{"compound": "Cd3STe2", "space_group": "P3m1", "system": "neutral Te vacancy defect (site 4 of 4), 48-atom cell, from the pure elements", "method": "r²SCAN", "formation energy [eV]": 2.87}
{"compound": "MgP4", "space_group": "P21/c", "method": "r²SCAN", "onset of strong absorption (10 per μm) [eV]": 2.505, "reflectance at 589 nm [%]": 31.68, "refractive index at 589 nm": 3.553, "extinction coefficient at 589 nm": 0.275, "refractive index at 193 nm": 2.225, "extinction coefficient at 193 nm": 2.700}
{"compound": "Ag2TeS2Se", "space_group": "Cmc21", "method": "DFT-LDA", "remark": "doubtful: it includes the strain energy of another functional's geometry", "formation energy [eV per atom]": 0.05}
{"compound": "Fr2KFeF6", "space_group": "Fm-3m", "system": "Rb-for-K substitution, 1 in 4", "method": "GGA-PBEsol", "substitution energy [eV]": 0.21}
{"compound": "WC-type TaN", "system": "H-for-N substitution, 1 in 18", "method": "r²SCAN", "lattice constant a [Å]": 2.939, "lattice constant c [Å]": 2.884, "mean distance from the doped site to its 6 nearest neighbours [Å]": 2.238, "change in volume per atom [%]": 0.179}
{"compound": "Ga2BiSbO8", "space_group": "Cmmm", "system": "neutral Bi vacancy defect, 48-atom cell", "method": "HSE", "calculated gap between filled and empty levels [eV]": 0.050, "net spin moment of the cell [μB]": 5, "largest spin moment on one atom [μB]": 0.782}
{"compound": "Sr2ScTiO6", "space_group": "C2/m", "system": "neutral O vacancy (4-fold site), 30-atom cell, from the pure elements", "method": "r²SCAN", "formation energy [eV]": -0.41}
{"compound": "Ba2Hf2ZrO8", "space_group": "C2/m", "method": "r²SCAN", "density [g/cm³]": 6.619, "mean distance to the nearest neighbour [Å]": 2.148, "lattice constant a [Å]": 12.55, "lattice constant b [Å]": 6.533, "lattice constant c [Å]": 5.556, "β of the conventional cell [°]": 110.4}
{"compound": "Hf2Ni4ZnGa", "space_group": "P-3m1", "method": "PET-OMat-S (machine-learned potential)", "elastic constant C44 [GPa]": 57.69, "Poisson's ratio (Hill average)": 0.327, "longitudinal speed of sound in a polycrystal [km/s]": 4.787, "transverse speed of sound in a polycrystal [km/s]": 2.428, "elastic Debye temperature [K]": 333.2}
{"compound": "CaLa2Si2", "space_group": "P4/mbm", "system": "neutral La vacancy defect, 30-atom cell", "method": "GGA-PBEsol", "density of states within about 0.4 eV of the Fermi level [states/eV per atom]": 0.688}
{"compound": "orthorhombic LaTaO4", "system": "Gd-for-La substitution, 1 in 4", "method": "GGA-PBEsol", "net spin moment of the cell [μB]": 7, "largest spin moment on one atom [μB]": 6.848}
{"compound": "SrMg2Sn4", "space_group": "P-1", "system": "neutral Mg vacancy, 28-atom cell", "method": "GGA-PBEsol", "density of states within about 0.4 eV of the Fermi level [states/eV per atom]": 0.389}
{"compound": "V4Mo3Co", "space_group": "P4/mmm", "method": "r²SCAN", "density of states within about 0.4 eV of the Fermi level [states/eV per atom]": 0.800, "spin polarisation near the Fermi level [%]": 20.63, "largest spin moment on one atom [μB]": 1.518}
{"compound": "Al3GaNPAs2", "space_group": "Cm", "method": "PET-MAD-S 1.6 (machine-learned potential)", "volume [Å³ per atom]": 18.5}
{"compound": "stannite Ag2CdGeSe4", "system": "Ni-for-Ag substitution, 1 in 10", "method": "DFT-LDA", "net spin moment of the cell [μB]": 1.074, "largest spin moment on one atom [μB]": 0.658}
{"compound": "Cs2Rb2TeSe", "space_group": "Imma", "method": "r²SCAN", "remark": "doubtful", "hole mass (harmonic mean over directions) [m_e]": 2.634}
{"compound": "Au5Al2", "space_group": "P-1", "system": "Zn substituting for Al, 1 in 8", "method": "vdW-DF", "remark": "doubtful: it includes the strain energy of another functional's geometry", "substitution energy [eV]": 0.53}
{"compound": "SrCa2Zn2", "space_group": "P4/mbm", "system": "Cd-for-Zn substitution, 1 in 12", "method": "r2SCAN+D4", "substitution energy [eV]": -0.22}
{"compound": "CaRu2C2", "space_group": "I4/mmm", "system": "(100) surface, 3.8 Å film", "method": "TM", "remark": "doubtful: it includes the strain energy of another functional's geometry", "surface energy [J/m²]": 1.68}
{"compound": "CaLa2Cu4Si4", "space_group": "Immm", "system": "neutral Si vacancy defect (3-fold site), 33-atom cell, from the pure elements", "method": "N12", "remark": "doubtful: it includes the strain energy of another functional's geometry", "formation energy [eV]": 2.30}
{"compound": "BiSbP2S2", "space_group": "P1", "method": "HSE06+D3", "calculated band gap [eV]": 1.40}
{"compound": "D022 NbPd3", "space_group": "I4/mmm", "system": "Li substituting for Pd (site 1 of 2), 16.7% Li", "method": "r2SCAN+SOC", "density of states within about 0.4 eV of the Fermi level [states/eV per atom]": 0.579}
{"compound": "rock-salt InP", "space_group": "Fm-3m", "system": "Au substituting for In, 1 in 27", "method": "DFT-LDA", "remark": "doubtful", "density of states within about 0.4 eV of the Fermi level [states/eV per atom]": 0.441}
{"compound": "Si5CGe4", "space_group": "I-4", "system": "neutral C vacancy, 40-atom cell, from the pure elements", "method": "GGA-PBEsol", "formation energy [eV]": 1.87}